First-principles data

Compound	Space group	System	Method	Calculated widest DOS gap near the Fermi level EF [eV]	Calculated HOMO-LUMO gap [eV]
trigonal Cd6SSe3Te2	P3m1, #156	-	DFT-HSE06	0.937	0.937
trigonal Y3Sc2GaN6	P3m1, #156	Ga_{Sc}^{0} (site 1 of 2), 36-atom simulation cell	B3LYP	1.903	1.903